Calculated properties

formula, symmetry, case, functional, remark, result
CsAgBr2Cl, I4/mmm, "neutral Br-on-Ag antisite (4-fold site), 30-atom host supercell", DFT-LDA, doubtful, net spin moment of the cell 0.018 μB
HgSb2SeSCl2, Cm, -, r²SCAN, -, formation energy -0.5 eV/atom
W3MoS6Te2, P-6m2, "neutral Te-site vacancy, 36-atom supercell, referenced to the pure elements", PET-OMat-S (machine-learned potential), doubtful: it includes the strain energy of another functional's geometry, formation energy 1.0 eV
Y2PtIn, -, "(110) film, ca. 10 Å thick, in the ordered crystal's own setting, outermost In sites occupied by Ga", r²SCAN, -, density of states within about 0.2 eV of the Fermi level 0.591 states/eV per atom